At the SOGGA level, Fe6CoNi3 (Amm2) (remark: doubtful: the cell and its end members may not have kept one structure) shows a mixing energy relative to Fe₃Co₂ and Fe₃Ni₂ in the Fmmm structure of 20.17 meV atom⁻¹. At the r²SCAN level, Co1 Fe3 Ni1 (Cmcm) (remark: doubtful: the cell and its end members may not have kept one structure) shows a mixing energy relative to Fe₃Co₂ and Fe₃Ni₂ in the Fmmm structure of 52.48 meV atom⁻¹.